DFT results

optB88-vdW//rev-vdW-DF2 run on the reaction Ir(EtCp)(chd)(g) + 3/2 O3(g) → Ir(s) + cyclo[C(CHCH3)CHCHCHCH](g) + C6H6(g) + 3/2 O2(g) + 3/2 H2O(g), chd: 1,3-cyclohexadiene (remark: this method missed its lab check, putting depositions too far uphill) finished: electronic energy of reaction = -5.32 eV, free energy change of the reaction at 200 °C, 1 bar of each gas = -7.36 eV, free energy change of the reaction at 300 °C, 1 bar of each gas = -7.76 eV, free energy change of the reaction at 400 °C, 1 bar of each gas = -8.16 eV
r2SCAN+rVV10//rev-vdW-DF2 run on the reaction Ni(Me-amd)2(g) + 4 HCOOH(g) → Ni(s) + 4 HCN(g) + 8 CO(g) + 11 H2(g), Me-amd: N,N'-dimethylacetamidinate (remark: this method missed its lab check, putting depositions too far uphill) finished: electronic energy of reaction = 18.20 eV, free energy change of the reaction at 200 °C, 1 bar of each gas = 3.44 eV, free energy change of the reaction at 300 °C, 1 bar of each gas = 0.98 eV, free energy change of the reaction at 400 °C, 1 bar of each gas = -1.50 eV
r2SCAN+rVV10//rev-vdW-DF2 run on reaction 3 MoO2Br2(g) + 8 HCOOH(g) → Mo(s) + 2 MoOBr3(g) + 8 CO2(g) + 4 H2(g) + 4 H2O(g) (remark: this method missed its lab check, putting depositions too far uphill) finished: electronic energy of reaction = 0.43 eV, free energy change of the reaction at 200 °C, 1 bar of each gas = -4.44 eV, free energy change of the reaction at 300 °C, 1 bar of each gas = -5.29 eV, free energy change of the reaction at 400 °C, 1 bar of each gas = -6.15 eV
rev-vdW-DF2 run on reaction of WBr5(g) with 5/3 Al(CH3)3(g) to give W(s), 5/3 AlBr3(g) and 5/2 C2H6(g) (remark: this method missed its lab check, putting depositions too far uphill) finished: electronic energy of reaction = -5.64 eV, free energy change of the reaction at 200 °C, 1 bar of each gas = -5.88 eV, free energy change of the reaction at 300 °C, 1 bar of each gas = -5.96 eV, free energy change of the reaction at 400 °C, 1 bar of each gas = -6.03 eV